the Pd-Au compound Pd2Au7 (P-31m) was studied in DFT (r2SCAN), where its mean atomic volume equals 16.9 Å3/atom.

strontium indium oxide (Sr2In2O5) (Pnma) was studied in DFT (r2SCAN), where its calculated E_gap equals 1.52 eV.

A (010) slab of scandium hafnium antimonide (ScHf2Sb) (Cmcm) was studied in DFT (r2SCAN), where its r2SCAN energy change on adsorption of H2O without dissociation equals -0.91 eV.

Sc2InTe (P63/mmc) was studied in DFT (r2SCAN), where its elastic shear modulus equals 31 GPa and its Young's modulus of elasticity equals 80 GPa.

The W_Sb defect in Sb2Se2S (R-3m) was studied in r²SCAN+rVV10, against HSE06's band edges, where its deepest defect level measured from the nearest band edge equals 0.15 eV.

Within DFT (r2SCAN), the Nb-Rh-Al compound NbRh3Al2 (P-3m1) is found to have a mass density of 8.77 g/cc, an E_coh of 5.82 eV per atom and an electronic DOS g(EF) of 0.90 per eV per atom.

RhSbAs (P21/c) (pair: As Sb) was studied in PET-MAD, in a cluster expansion on structures that the potential relaxed and DFT didn't, where its disordering temperature from a cluster expansion fitted to a machine-learning potential equals 1400 K, its antisite fraction at 1000 K from an MLIP-based cluster expansion equals 8.1 % and its ordering energy from an MLIP-based cluster expansion equals 60 meV atom⁻¹.

A (01-11) slab of barium copper sulfide (BaCu4S4) (P-3m1) was studied in DFT (r2SCAN), where its surface formation energy equals 0.16 J m-2.

Zr3BS3 (P21/m) was studied in DFT (r2SCAN), where its E_form equals -1.59 eV per atom.

yttrium gallium telluride (Y3GaTe2) (Immm) was studied in DFT (r2SCAN), where its bulk modulus B0 equals 60 GPa.

monoclinic double perovskite Sr2CoWO6 (face: (0 1 0), u: Co 4.3) was studied in r²SCAN+U with 4.3 eV on Co, where its η_OER equals 1.02 V, its reaction Gibbs energy ΔG of the OH-to-O step equals 2.25 eV and its ΔG(*OH) equals 0.26 eV.

Within r²SCAN+rVV10, cobalt gallium germanide (Co3Ga2Ge2) (R-3m) is found to have a bulk modulus B0 of 176 GPa.

Within hybrid DFT (HSE06), Be2GeSiP4 (I-4) is found to have a mean atomic volume of 17.0 Å3/atom.

yttrium zinc scandium oxide (YZn8Sc15O32) (R-3m) was studied in hybrid DFT (HSE06), where its calculated E_gap equals 4.85 eV.

Within r²SCAN+rVV10, bismuth indium selenide (BiIn7Se20) (Cm) is found to have a mass density of 5.46 g/cc, an energy relative to competing phases of 76 meV atom⁻¹ and an E_coh of 3.07 eV per atom.

Within DFT (r2SCAN), Zn2GaO2N (Cmc21) is found to have an E_form of -1.29 eV per atom.

4H-SiC was studied in DFT (r2SCAN), where its net spin moment equals 0.00 μ_B/atom.

Ni3Fe2(SeO3)6·2H2O (P-1) was studied in r²SCAN+U+rVV10, where its elastic shear modulus equals 33 GPa and its Young's modulus of elasticity equals 81 GPa.

Within r²SCAN+rVV10, Cd2AsCl2 (P21/c) is found to have a mass density of 4.83 g/cc, an energy relative to competing phases of 3 meV atom⁻¹ and an E_coh of 2.58 eV per atom.

copper cobalt sulfide (CuCoS4) (P21/c) was studied in DFT (r2SCAN) (remark: the magnetic order is undecided), where its net spin moment equals 0.07 μ_B/atom.

The Cl_i defect in HgSn3SbP (P21/m) was studied in r²SCAN+rVV10 (remark: with one Hg atom pushed out of its site), where its excess volume of the cell with one added Cl atom over the pristine cell equals 32.9 Å³.

the Mo-Al compound MoAl3 (Immm) was studied in DFT (r2SCAN), where its mass density equals 4.91 g/cc, its E_coh equals 4.41 eV per atom and its electronic DOS g(EF) equals 0.328 per eV per atom.

The V_Cu^0 defect in yttrium copper sulfide (YCuS2) (P3m1) was studied in DFT (r2SCAN), where its change in total supercell magnetisation on introducing a vacancy equals 0.00 μ_B.

Within r²SCAN+rVV10, Ag16Hg7FeSn8Se32 (Cm) is found to have an E_form of -0.27 eV per atom.